Simulation summary

At the PBEsol+D3 level, an isolated sheet of AlInGa10Te10Se2 shows a mixing energy relative to isostructural InGa5Te5Se and AlGa5Te5Se sheets of -0.083 meV atom⁻¹.